Simulation summary

compound  theory  remark  result
Mg2PN3(100)/TiO2(101) (P4_2/mnm), fit 2  r2SCAN+rVV10  -  work of separation W_sep 2.04 J m⁻²; shortest interatomic distance across the interface 1.94 Å; interface dipole -2.59 eV
P2/c MgWO4(11-1) on P63mc CuI(10-10)  r2SCAN+rVV10  -  work of separation W_sep 0.234 J m⁻²; shortest interatomic distance across the interface 2.11 Å; interface dipole -0.375 eV
I4/m Ba2CaWO6(110) on Pm-3m BaSnO3(100), fit 2  r2SCAN+rVV10  -  work of separation W_sep 3.00 J m⁻²; shortest interatomic distance across the interface 1.98 Å; interface dipole -1.91 eV
Al(111)/PtTe2(0001)  r2SCAN+rVV10  -  work of separation W_sep 0.790 J m⁻²; shortest interatomic distance across the interface 2.77 Å; work function of the film minus that of the substrate -0.415 eV
rhombohedral LaAlO3(10-14)/SnTe(110)  r2SCAN+rVV10  -  work of separation W_sep 0.610 J m⁻²; shortest interatomic distance across the interface 2.18 Å; interface dipole -0.569 eV
TiS3(001)/InNbO4(010)  r2SCAN+rVV10  -  work of separation W_sep 0.371 J m⁻²; shortest interatomic distance across the interface 2.99 Å; interface dipole -0.545 eV
Pbcn FeAl3Si2(110) on P63/mmc Ru(0001)  r2SCAN+rVV10  -  work of separation W_sep 4.33 J m⁻²; shortest interatomic distance across the interface 2.31 Å; work function of the film minus that of the substrate -0.617 eV
BaTe2(100)/MoSe2(0001)  r2SCAN+rVV10  -  work of separation W_sep 0.310 J m⁻²; shortest interatomic distance across the interface 3.07 Å; interface dipole -0.0196 eV
ScSe(100)/BaSiN2(010)  r2SCAN+rVV10  this method failed a lab check: work of separation  work of separation W_sep 0.431 J m⁻²
CdZnTe2(112) [zincblende (110)]/hexagonal MoTe2(0001)  r2SCAN+rVV10  -  work of separation W_sep 0.215 J m⁻²; shortest interatomic distance across the interface 3.79 Å; interface dipole 0.00788 eV
Ta2N(11-2-1)/BeSiN2(100)  r2SCAN+rVV10  this method failed a lab check: work of separation  work of separation W_sep 3.10 J m⁻²
Pm-3m ScPt(110) on Im-3m Nb(110)  r2SCAN+rVV10  -  work of separation W_sep 3.67 J m⁻²; shortest interatomic distance across the interface 2.80 Å; work function of the film minus that of the substrate -1.03 eV